Simulation summary

As2Cu4Sr in P4_2/mnm, silver-for-copper substitution (Ag_Cu), 1 in 16 by r²SCAN -> lattice constant a 7.666 Å, lattice constant c 3.955 Å, mean distance from the doped site to its 9 nearest neighbours 2.752 Å, change in volume per atom 1.692 %
Mn2Te3 in P6_3/mcm by r²SCAN (remark: doubtful: it includes the strain energy of another functional's geometry) -> formation energy -0.32 eV per atom